First-principles data

hexagonal La2O3, pair made of aluminum substituting for lanthanum and nitrogen substituting for oxygen, q = -1, 4-fold coordinated O site, C1 symmetry (nearly Cs) by PBEsol at r²SCAN's lattice => N–Al bond length at the defect 1.872 Å, ⟨d(Al–O)⟩ over 3 O neighbors of the defect Al 1.838 Å
AlN(10-10), with one NH2 on each top Al and one H on each top N, surface N atom (bonded to Al, and to Ti of the adsorbate; accepting an H bond from N; 0.1 Å below the adsorbate-free surface's top heavy atom) beside the adsorbed product of the step N-H* + TiCl4 → N-TiCl3* + HCl, coverage 1.08 per nm² by r²SCAN+rVV10 (remark: the product may have lower forms) => bonded N–Al distance 1.79 Å, bond length between surface N and adsorbate Ti 1.70 Å, H···acceptor distance of the hydrogen bond accepted from N 2.13 Å